First-principles data

An O atom (bonded to 1 In, 1 Ga and 1 Zn; 3.02 Å from the defect) at an O vacancy (charge +2; the missing O was bonded to 2 In, 1 Ga and 1 Zn; nearest metals In at 2.3 Å, Zn at 2.3 Å, In at 2.9 Å, Ga at 2.9 Å and Ga at 3.4 Å) in amorphous oxide with a metal composition of In:Ga:Zn = 2:3:1 was studied in r2SCAN (remark: such values missed their lab check; a learned potential made the glass), where its quadrupole coupling C_Q of ¹⁷O equals 4.48 MHz and its field-gradient asymmetry η equals 0.29. Within DD-PBE0 on HSE06 geometries, the F-Sr pair (F_O–Sr_Zr) in baddeleyite (ZrO₂) (charge 0, spin 1/2, on the O site with 3 Zr at a mean 2.09 Å, about C1 symmetry, nucleus: Zr with 7 O at 2.04 to 2.31 Å, 3.94 Å from the atom with the most spin) (remark: this charge is never the stable one; the isotropic part is numerically unsure by about 3 MHz; the isotropic part lacks core polarization) is found to have an isotropic ⁹¹Zr hyperfine coupling a of -8.79 MHz.